Computed values

When the complex formed by interstitial F and Mn at the Ga position in wurtzite GaN (P6₃mc) (charge +2, spin 1/2, about Cs symmetry, nucleus: Ga with 4 N at 1.93 to 2.04 Å, 3.24 Å from the atom with the most spin, mean of 2 alike) is calculated with r2SCAN on HSE06 geometries (remark: may be spin-contaminated), the quadrupole coupling eQVzz/h of ⁶⁹Ga is 26.3 MHz and the net spin on the atom (in its Voronoi cell) is 0.005 electrons.
When the complex formed by a missing O atom and Zn at the Ga position in β-Ga₂O₃ (C2/m) (charge 0, spin 1/2, on the O site with 3 Ga at a mean 1.91 Å and the Ga site with 6 O at a mean 2.00 Å, about C1 symmetry, nucleus: Ga with 3 O at 1.84 to 1.88 Å, with the most spin) is calculated with DD-PBE0 on HSE06 geometries (remark: this charge is never the stable one), the quadrupole coupling eQVzz/h of ⁶⁹Ga is 17.8 MHz and the net spin on the atom (in its Voronoi cell) is 0.476 electrons.